Simulation summary

compound & space group & system & method & calculated energy gap [eV] \\
\hline
tetragonal Tl$_{4}$InBr$_{5}$ & I4/m, no. 87 & (110) surface, slab thickness = 22.0 Å & HISS+SOC & 2.67 \\
orthorhombic ordered Ga$_{0.6}$Al$_{0.4}$P & Imm2, no. 44 & (010) surface, slab thickness = 9.6 Å & HSE & 1.68 \\
trigonal BaV$_{2}$CoO$_{8}$ & P$\bar{3}$, no. 147 & - & HSE & 2.26 \\
Rb2LiRhH6 & P-3m1 & (11-20) surface, 5.9 Å film & HISS & 4.18 \\